crystal & system & method & remark & XPS chemical shift of Zn 2p3/2 from the substrate component [eV] \\
\hline
hydroxylated wurtzite ZnO(0001) (5.6 bridging OH/nm²) & surface Zn atom (bonded to 4 O; 1.3 Å below the adsorbate-free surface's top heavy atom) beside intact adsorbed SiMe3(NMe2), θ = 0.92 nm⁻² & HSE06 ΔSCF on r2SCAN+rVV10 geometries & its lab check passed, but had no case like this; the slab has an unscreened polarization field; the slab's own field lowers the top's lines by roughly 0.2 eV against the substrate's; a bond of the surface opens & 0.33 \\